Computed values

Formula, Case, Theory, Result
gaseous Co(OAc)3, -, PBE0-D3(BJ), central-atom-to-ligand Co-O distance 1.908 Å; intrinsic atomic orbital partial charge on the central cobalt 1.33 e; q(Co) of the central atom from Bader analysis 1.51 e
the transition state of the gas-phase ligand exchange Co(acac)2 + BH3 → CoH(acac) + BH2OC(CH3)(CHC(CH3)(O)), "quartet path, step 1 of 2; acac: acetylacetonate", ωB97X-D3(BJ), d(Co–O) for the bond broken by the reaction 2.01 Å; cobalt-oxygen bond order from Mayer analysis for the bond that the reaction breaks 0.63; d(B–H) for the bond broken by the reaction 1.25 Å; boron-hydrogen bond order from Mayer analysis for the bond that the reaction breaks 0.80; Co–H separation for the bond created by the reaction 2.01 Å; Mayer bond order for the cobalt–hydrogen bond established in the course of the reaction 0.21
gaseous CoOBr2⁺, "quintet, rearranged, cation of: dibromooxocobalt", ωB97X-D3(BJ), Co–O distance 1.903 Å; distance between the closest pair of cobalt and bromine atoms 2.191 Å